Simulation summary

| crystal | symmetry | case | theory | remark | D(E) averaged from about 0.4 eV below to about 0.4 eV above EF [states/eV per atom] |
|---|---|---|---|---|---|
| ReMo₂WS₈ | Pmm2, #25 | - | GFN1-xTB (tight binding) | doubtful: it relaxed to a cell whose proportions differ from the given one's by over 8% | 0.217 |
| rock-salt lanthanum arsenide | - | - | DFT (PBE) | - | 0.163 |
| ordered PtS₀.₅Se₁.₅ | P3m1, #156 | Te at the Se position (site 1 of 3), 1 in 12 | DFT-LDA | - | 0.267 |
| ordered Sn₀.₅Si₁.₅GeC | P3m1, #156 | - | r2SCAN meta-GGA | - | 0.092 |